Computed values

Task: estimate the HISS result for interstitial H near the interface of amorphous Hf0.5Zr0.5O2 on amorphous SiO2 (0.1 Å into the amorphous Hf0.5Zr0.5O2 from interface 1, bonded to 1 O at charge +1, bonded to 1 Hf at charge -1) (remark: one site in one model; a metastable level in HSE06; includes a wider rearrangement of the stack; not converged with the cell's size; the same calculation in HSE06 missed its lab check).
Answer: thermodynamic charge-state transition energy (0/-1) measured from the valence band top of amorphous Hf₀.₅Zr₀.₅O₂ 2.35 eV